Calculated properties

Compound & Symmetry & Theory & Result \\
\hline
Hg$_3$Cd$_5$S$_7$Se & P3m1 & Stillinger-Weber (force field) & elastic constant C44 29.61 GPa; Poisson's ratio (Hill average) 0.276; longitudinal speed of sound in a polycrystal 4.201 km/s; transverse speed of sound in a polycrystal 2.338 km/s; elastic Debye temperature 264.1 K \\
MgBeSnPbP4 & Aem2 & evGW0@r2SCAN & calculated band gap 0.80 eV \\